Computed values

When H2O/NiAl(110), clean surface (coverage 1.08 per nm², intact) is calculated with r2SCAN+rVV10, the minimum O-Al distance between adsorbate O and surface Al is 2.04 Å and the largest O-H bond length change upon adsorption is 0.011 Å.
When H2O adsorbed on a bare amorphous Al2O3 slab (coverage 0.90 per nm², intact) is calculated with r2SCAN+rVV10 (remark: one small patch, and a learned potential made the glass; at best metastable, as a reacted form is lower in r2SCAN+rVV10), the minimum O-Al distance between adsorbate O and surface Al is 1.99 Å, the minimum H···O distance of the O–H···O hydrogen bonds donated by the adsorbate is 2.08 Å and the largest O-H bond length change upon adsorption is 0.021 Å.
When OSiO on the Al-terminated (001) surface of θ-phase CuAl2 is calculated with rev-vdW-DF2 (remark: the surface itself rearranges), the nearest surface Al distance from adsorbate O is 1.87 Å, the nearest surface Al distance from adsorbate Si is 2.58 Å and the O–Si bond length in the adsorbate is 1.77 Å.